First-principles data

When a recoil event initiated on the selenium sublattice of tungsten diselenide (2H polytype, bonded to 3 W, 168-atom cell at 0 K, r2SCAN+rVV10 lattice, recoil about 3° off [11-20] and 47° from a bonded neighbour, impact parameter 0.2 Å to the Se atom 3.3 Å ahead) is calculated with r²SCAN molecular dynamics, the greatest kinetic energy of any other atom (after a recoil of 27.1 eV) is 11.7 eV and the greatest kinetic energy of any other atom (after a recoil of 29.7 eV) is 13.7 eV.